Simulation summary

formula; symmetry; system; measured; theory; remark; theoretical direct gap E_g,dir [eV]
ordered In0.5Ga0.5P0.5As0.5; P3m1; -0.8% biaxial strain in the (0001) plane; -; HSE03; -; 0.528
SrTiO3; Amm2; -2% biaxial strain in the (010) plane; unstrained SrTiO3 (cubic perovskite, Pm-3m): smallest direct gap 3.75 eV (Γ-Γ); GW (G₀W₀@PBEsol); -; 4.042
Cd2MgS3; P3m1; +1.2% biaxial strain in the (0001) plane; -; HSE06@PBE; -; 2.528
Sc3InAl2N6; P4mm; +1.6% biaxial strain in the (001) plane, other dimensions held; -; PBE0; -; 2.283
TiGe; F-43m; -; -; DFT-HSE06; doubtful: the step to a band edge, which was taken from another method's bands, may not hold here; 0.698
ordered Hf0.75Zr0.25O2; I-42m; -3% uniaxial strain along [001]; -; HSE06@PBE; -; 6.156
WMoO6; P21/m; +3% uniaxial strain along [001], other dimensions held; -; DFT-PBE; -; 0.159
cubic BaTiO3; Pm-3m; -; band gap 3.41 eV (thermal gap from high-temperature equilibrium conductivity (above 600 C), conductivity minimum vs PO2); GW (G₀W₀@LDA); -; 3.193
CuAu-ordered GaAs0.5P0.5; P-4m2; +2% biaxial strain in the (001) plane; GaAs0.5P0.5 (alloy, F-43m): smallest direct gap 2.04 eV (polycrystal, 1e+17 carriers per cm³, 300 K, electroreflectance); PBE0@PBE; -; 1.913
PbZrO3; P4mm; -; -; DFT-PBEsol; -; 2.583
ordered Si0.5Ge0.5; P-6m2; +2% uniaxial strain along [11-20], other dimensions held; -; DFT-PBE; -; 0.297
Ca3SO6; P21/m; -; -; DFT (LDA); -; 3.526
ordered Ba0.5Sr0.5Hf0.5Zr0.5O3; Pmmm; -; -; DFT-PBEsol; -; 3.425
ordered In0.25Ga0.75S; P3m1; -; -; DFT (LDA); -; 1.293
Ga4Al2PAs5; Cm; +3% biaxial strain in the (100) plane; -; PW91; -; 0.284
ordered BaSe0.5S0.5; P4/mmm; +3.6% biaxial strain in the (001) plane, other dimensions held; -; DFT-PBEsol; -; 1.905
ordered In0.25Ga0.75Se0.75S0.25; P3m1; -; -; PBE0+D3(BJ)-ATM; -; 2.020
MoSe2; -; ultrathin sheet, -0.5% biaxial strain in its plane; -; RPBE; -; 1.387
Li5PS4Cl2; Amm2; -; -; DFT-PBE; -; 2.812
thenardite (Na2SO4); -; +3% biaxial strain in the (001) plane; -; DFT-r2SCAN; -; 5.626
TiSi3C4; R3m; -; -; r2SCAN+rVV10; -; 1.789
AgBiO2; P4mm; -; -; DFT-HSE06; -; 1.356
ordered Hf0.5Ti0.5O2; Pc; -; -; GW (G₀W₀@PBE); -; 4.750
Sr2ZrSnO6; P4/m; -; -; HSE06@PBE; -; 5.377